Calculated properties

Task: estimate the OFR2 result for WIr₅ (space group No. 38).
Answer: D(E) averaged from about 0.2 eV below to about 0.2 eV above E_F 0.800 states/eV per atom

Q: What does PBEsol give for RaFe₂Bi₂ (space group No. 139) (keeping the RaMn₂Bi₂ lattice) (remark: doubtful)?
A: The magnetocrystalline anisotropy per atom (positive favours an easy axis over an easy plane) is 0.294 meV/atom and the volumetric magnetocrystalline anisotropy K_mc (positive for easy axis, negative for easy plane) is 1.653 MJ/m³.

Q: What does PBEsol give for Ba₂SrWO₆ (space group No. 12) ((010) biaxial strain, ε = +2.25%)?
A: The calculated energy band gap is 2.83 eV.

Q: What does r2SCAN give for La₂DyAg (space group No. 139)?
A: The net magnetic moment μ is 1.23 Bohr magnetons per atom.

Q: What does PBEsol give for CsNbCl3 (space group P63/mmc) (on the lattice of CsVCl3)?
A: The avg. NN distance r_NN is 2.743 angstrom and the mean distance between the niobium site and the 6 closest atoms is 2.553 angstrom.

Task: estimate the PBEsol result for VRuPd₂ (space group No. 123) (keeping the VRuCo₂ lattice).
Answer: Θ_D (elastic) 623.9 K

Q: What does LDA give for Ba₃CoV₂O₉ (space group No. 164)?
A: The D(E) averaged from about 0.4 eV below to about 0.4 eV above E_F is 0.214 states/eV per atom, the spin polarisation near the Fermi level is -94.72 % and the highest spin moment of any atom is 2.496 μ_B.

Task: estimate the MS-B86bl result for Al₃B₄N₄P₃ (space group No. 160) (remark: doubtful: it includes the strain energy of another functional's geometry).
Answer: E_f -0.41 eV/atom